{"formula": "InGaZnO4 (amorphous, quench rate = 270 K/ps)", "case": "Ga atom (bonded to 4 O at 1.83 to 1.87 Å), quenched sample no. 7, free of defects", "xc": "LAK on r²SCAN geometries", "remark": "such values missed their lab check; a learned potential made the glass", "⁷¹Ga QCC (C_Q) [MHz]": -9.0}